compound	space group	theory	result
CsI2F	#123	r2SCAN	ε_∞ 3.77
C-type lutetium pyrosilicate	-	HSE06	ε_∞ 2.97; minimum optical phonon frequency at q = 0 91 cm⁻¹; wavenumber of the highest vibrational mode at the Brillouin zone center with TO–LO splitting 1174 cm⁻¹
CaPbO3	Pnma	r2SCAN	ε_∞ 5.42; minimum optical phonon frequency at q = 0 -15 cm⁻¹; wavenumber of the highest vibrational mode at the Brillouin zone center with TO–LO splitting 623 cm⁻¹
Li7TaO6	#146	HSE06	ε_∞ 3.12; minimum optical phonon frequency at q = 0 185 cm⁻¹; wavenumber of the highest vibrational mode at the Brillouin zone center with TO–LO splitting 804 cm⁻¹